| Compound | Space group | System | Method | Remark | Net spin on the atom (in its Voronoi cell) [electrons] |
|---|---|---|---|---|---|
| monoclinic HfO₂ | P2₁/c | N–Cu complex (N_{O}–Cuᵢ), charge -1, spin 1/2, on the O site with 4 Hf at a mean 2.20 Å, about C1 symmetry, nucleus: Cu with 3 O at 1.97 to 2.24 Å, 1 N at 2.11 Å and 6 Hf at 2.63 to 2.82 Å, part of the defect and with the most spin | PBEsol on HSE06 geometries | this charge is never the stable one | 0.252 |